Calculated properties

Au₂SbAsS₄ (No. 1), -2% (010) biaxial strain by LAK => computed minimum vertical band gap 1.890 eV
C₂HgN₂ (No. 122) by rVV10 => computed minimum vertical band gap 4.477 eV
Ag₂SiTeO₆ (No. 146) by RS-DDH+SOC => computed minimum vertical band gap 3.140 eV
ordered AlP₀.₈As₀.₂ (No. 119), pressurized to 3 GPa by HSE06 hybrid DFT => computed minimum vertical band gap 2.298 eV